Computed values

- B2 ruthenium aluminide, Sn incorporated on the Al sublattice: RPBE (remark: not checked against measurements) isotropic elastic dipole (positive for lattice expansion) 8.4 eV
- carbon (Fd-3m, No. 227), substitutional Cu dopant, most stable configuration of each charge state: HSE06 one third of the trace of the isotropic elastic dipole tensor, Tr(P)/3, in the 0 charge state (positive if the defect expands the lattice) 26.0 eV